{"compound": "tetragonal Cu6PdPt", "space_group": "P4/mmm, tetragonal", "method": "MACE-MPA-0 (machine-learned potential)", "formation energy [eV/atom]": -0.12}
{"compound": "cubic CsRbS", "space_group": "F-43m, cubic", "method": "HSE06", "formation energy [eV/atom]": -1.07}
{"compound": "tetragonal MnNbPt2", "space_group": "I4/mmm, tetragonal", "method": "r²SCAN", "remark": "not the ground state", "formation energy [eV/atom]": -0.68}
{"compound": "triclinic AuInTe2", "space_group": "P1, triclinic", "method": "LDA", "remark": "doubtful: it includes the strain energy of another functional's geometry", "formation energy [eV/atom]": -0.09}